Formula, Symmetry, System, Method, Result
InLi2RbBr5Cl, P1, under an applied pressure of 2 GPa, DFT (r2SCAN), lowest q = 0 optical phonon frequency ν_opt (minus sign if imaginary) 45.02 cm⁻¹; average high-frequency dielectric constant 2.993; direction-averaged n(0) 1.730
BiPbPtO6, P312, biaxially strained by +1.2% in the (0001) plane, DFT (r2SCAN), "DOS near E_F (about ±0.2 eV) 0.312 states/eV per atom; strain-induced change in total energy 2.779 meV atom⁻¹; average in-plane normal stress (+ tensile, − compressive) 2.665 GPa"
BiSO3F, P2_1/m, -, hybrid DFT (HSE06), Debye temperature (elastic) 195.0 K
TiGaAl2, I4/mmm, on the lattice of ZrGaAl2, DFT (PBEsol), resistivity–mean free path product in the basal plane 14.49 10⁻¹⁶ Ω m²; (ρλ)_c 17.30 10⁻¹⁶ Ω m²